DFT results

Formula & Case & Method & Remark & Result \\
\hline
(101) surface of α-cristobalite SiO2 with a single-silanol density of 4.9 nm⁻² & surface Si atom (bonded to 4 O; 1.8 Å below the surface's top heavy atom; one of 4 alike) & r²SCAN ΔSCF on r²SCAN+rVV10 geometries & its lab check passed, but had no case like this & core-level Si 2p3/2 binding energy (from the vacuum level, calibrated to one measured line) 108.64 eV; core-level Si 2p3/2 binding-energy shift (relative to the substrate's own line) -0.01 eV; initial-state part of the Si 2p3/2 shift (relative to the substrate's own line) -0.13 eV; final-state (screening) part of the Si 2p3/2 shift (relative to the substrate's own line) 0.12 eV \\
Si(100)(2×1) with 0.5 ML OH and 0.5 ML H paired on each dimer, with OH confined to one side of the row & surface Si atom (bonded to H and 2 Si, and to Mo of the adsorbate; 1.5 Å below the adsorbate-free surface's top heavy atom) beside reacted MoO2Cl2 (inserted into a surface Si-Si bond), surface coverage 0.85 nm⁻² & HSE06 ΔSCF on r²SCAN+rVV10 geometries & its lab check passed, but had no case like this; other products may be lower & core-level Si 2p3/2 binding energy (from the vacuum level of the adsorbate-free surface, calibrated to one measured line) 103.96 eV; core-level Si 2p3/2 binding-energy shift (relative to the substrate's own line) 0.28 eV \\